Crystal; Symmetry; Case; Method; Result
erbium orthovanadate; I41/a, no. 88; -; derived from HSE06, and from the study of doping limits (r2SCAN, against HSE06's band edges); Fermi energy range ΔE_F between the two doping limits 3.35 eV
Zr6CO2; P-31m; (10-10) surface; DFT (r2SCAN); E_vac − E_F 3.08 eV
SrSc2Pt3(201) surface; Pnma, no. 62; -; DFT (r2SCAN); surface formation energy 1.01 J m⁻²
InGe7F32; I-43m, no. 217; -; optB86b-vdW; ΔH_f -2.31 eV/atom